At the DFT (r2SCAN) level, interstitial B at the coincidence interface of NiAl(110) with O-terminated α-quartz SiO2(0001) (most stable site, one solute atom per 1.74 nm², matched at 15:8 surface cells, rotated by 30°, SiO2 strained by 2.9% and 0.8%) (remark: an idealized interface, with no sites tried inside the SiO2; the partner has distorted) shows a net atomic charge of the B solute (Bader) of 1.37 e.